Computed values

Compound; Symmetry; Case; Method; Remark; Electron effective mass [m0]
Ag2AlGaO4; C2/m; -; vdW-DF2; -; 0.41
Li3CrO3H3; R3; -; DFT (r2SCAN); doubtful; 4.65
Na2SeS; P63mc; (10-10) biaxial strain, ε = -1.6%; hybrid DFT (HSE06); -; 0.45
CaNbVO6; Cm; -; DFT (r2SCAN); doubtful; 2.53